DFT results

| Compound | Space group | System | Method | Remark | Result | experimental value |
|---|---|---|---|---|---|---|
| wurtzite AlAs | P63mc | at 4 GPa | r2SCAN meta-GGA | - | unit-cell edge length a 3.941 angstrom; cell parameter along the c axis 6.486 angstrom; ρ$_{calc}$ 3.879 g/cm^3; avg. NN distance r$_{NN}$ 2.418 angstrom; shortest As–X distance (X in the first shell) 2.418 angstrom; maximum distance from As to its first-shell neighbors 2.426 angstrom | AlAs (zincblende, F-43m) at ambient pressure: density 3.74 g/cm³ (300 K) |
| SrCaAuGa | R3m | - | r2SCAN meta-GGA | - | intrinsic resistivity at 300 K 30.8 uOhm cm | - |
| Sr$_2$GaBiO$_6$ | C2/m | - | GGA-PBEsol | doubtful | average electronic part of the relative permittivity 5.936; n$_{avg}$ (long-wavelength limit, mean over directions) 2.436 | - |
| C$_2$Si$_3$Ge$_5$ | R3m | - | GGA-PBEsol | - | enthalpy of formation 0.46 eV/atom | - |
| HfVO$_4$ | I4$_1$md | - | r2SCAN meta-GGA | - | cell volume per atom 11.2 A^3/atom | - |
| PdGaO$_2$ | R-3m | - | SevenNet-0 (machine-learned potential) | - | G$_{VRH}$ 61.85 GPa; E$_{VRH}$ 165.5 GPa; stiffness matrix element C11 236.1 GPa; stiffness matrix element C12 112.0 GPa; stiffness matrix element C13 106.5 GPa; stiffness matrix element C33 470.2 GPa | - |
| CsYIn$_2$Br$_3$Cl$_3$ | P1 | - | GGA-PBEsol | - | v$_t$ (polycrystal) 0.812 km s⁻¹; Debye temperature from elastic wave velocities 82.33 K | - |
| hafnon (HfSiO$_4$) | - | -1% isotropic strain within the (110) plane | SevenNet-l3i5 (machine-learned potential) | - | lowest zone-centre optic mode frequency (negative when imaginary) 137.1 1/cm | - |
| Ni2CuAl2 | P3m1 | - | r2SCAN meta-GGA | - | enthalpy of formation -0.36 eV/atom | - |
| BaGaAlS$_4$ | P4/nbm | - | r²SCAN+D4 | - | static k value 7.8 | - |
| LuMoO$_4$Br | P-1 | - | r2SCAN meta-GGA | - | cell volume per atom 17.2 A^3/atom | - |
| FrBiN2 | Fd-3m | - | GGA-PBEsol | - | lowest zone-centre optic mode frequency (negative when imaginary) -234.4 1/cm | - |
| Sc$_2$InAlC | P4/mmm | - | r2SCAN meta-GGA | - | unit-cell edge length a 4.609 angstrom; cell parameter along the c axis 4.003 angstrom; ρ$_{calc}$ 4.760 g/cm^3; avg. NN distance r$_{NN}$ 2.333 angstrom | - |
| TiRh$_3$ | Pm-3m | uniaxially strained by -1.5% along [001] | HSE06 hybrid DFT | - | lowest zone-centre optic mode frequency (negative when imaginary) 170.1 1/cm | - |
| BaAuIn$_3$ | I4mm | -2% isotropic strain within the (110) plane | optPBE-vdW | - | average DOS within approximately ±0.2 eV of the Fermi level 0.418 states/eV per atom; strain-induced change in total energy 5.885 meV atom⁻¹; half-trace of the in-plane stress tensor (compression negative) -1.524 GPa | - |
| Ta$_2$NbWO$_6$ | R3 | - | DFT-LDA | - | average DOS within approximately ±0.4 eV of the Fermi level 0.581 states/eV per atom | - |
| Y$_3$HfO | Pm-3m | - | SevenNet-l3i5 (machine-learned potential) | - | cell volume per atom 21.9 A^3/atom | - |
| Mg$_3$BN$_3$ | P4/mmm | - | MS0 | - | m$_e$* 0.30 mₑ | - |
| Li$_3$SbS$_4$ | P-43m | +0.5% isotropic strain within the (001) plane | GGA-PBEsol | doubtful | static k value 7.1 | - |
| ZrTiPdPtSi$_2$ | I2$_1$2$_1$2$_1$ | - | PET-OMat-S (machine-learned potential) | - | B$_0$ 144 GPa | - |
| CuCrO$_2$ | Cmcm | uniaxial strain ∥ [100]: +3%, transverse dimensions constant | PBEsol+DMFT | - | max. long-lived d moment (PM state) 2.910 Bohr magnetons; instantaneous d-shell moment (maximum over sites) 3.055 Bohr magnetons | - |
| HgZnSeS | Cc | - | PET-OMAD-S (machine-learned potential) | - | enthalpy of formation -0.46 eV/atom | - |
| Na2HgS2 | I4/mmm | - | PET-OMAD-S (machine-learned potential) | - | stiffness matrix element C11 38.81 GPa; stiffness matrix element C12 15.95 GPa; stiffness matrix element C13 6.83 GPa; stiffness matrix element C33 71.45 GPa; stiffness matrix element C44 -0.92 GPa | - |
| ScIr$_2$Al$_3$ | P6/mmm | same cell size and shape as YIr$_2$Al$_3$ | GGA-PBEsol | - | phonon-limited in-plane resistivity ρ$_{ab}$ at room temperature 57.04 uOhm cm; c-axis ρ$_e$-ph at room temperature 16.04 uOhm cm; total EPC strength λ 0.764; electron MFP at room temperature 4.784 nm | - |
| Mg$_2$AgGaTe$_4$ | I-42m | uniaxially strained by +1.5% along [001] | HISS | - | computed bandgap energy 2.58 eV | - |
| Nb$_3$W$_3$Ge$_2$Si | P-62m | - | HSE06 hybrid DFT | - | computed bandgap energy 0.00 eV | - |
| Y2Cu3In | Cm | - | MACE-MPA-0 (machine-learned potential) | - | enthalpy of formation -0.29 eV/atom | - |
| Pb$_2$BiSbSe$_5$ | Cm | - | MS-B86bl | doubtful | hole effective mass (harmonic mean over directions) 0.196 mₑ | - |
| LaAuGa$_6$ | P4/mmm | -2% isotropic strain within the (100) plane | r²SCAN-L | - | cell volume per atom 19.5 A^3/atom | - |
| Y2Fe4SiGe3 | Amm2 | - | r2SCAN meta-GGA | doubtful: it relaxed to a cell whose proportions differ from the given one's by over 8% | cell volume per atom 16.4 A^3/atom | - |
| Mg$_2$Cd$_2$Zn$_2$SO$_5$ | C2 | - | GGA-PBEsol | - | cell volume per atom 14.4 A^3/atom | - |
| ZrGeO$_4$ | I4$_1$/amd | - | PET-OMAD-S (machine-learned potential) | - | stiffness matrix element C44 84.04 GPa; max. Γ phonon freq. (computed cell) 873.1 1/cm; ν$_H$ 0.318; longitudinal wave speed c$_L$ in a polycrystal 7.546 km s⁻¹; v$_t$ (polycrystal) 3.899 km s⁻¹; Debye temperature from elastic wave velocities 572.2 K | - |